compound & symmetry & system & functional & remark & result \\
\hline
Ga3 In3 Se1 Te5 & Cm, no. 8 & Hg incorporated on the Ga sublattice (Hg_{Ga}) (site 2 of 3), 1 in 9 & LDA & doubtful: it includes the strain energy of another functional's geometry & substitution energy 0.85 eV \\
CaZrTi2O7 & C2 & P substituting for O (site 3 of 4), 1 in 21 & HSE06 & - & mean distance from the doped site to its 2 nearest neighbours 2.510 Å; change in volume per atom 2.415 % \\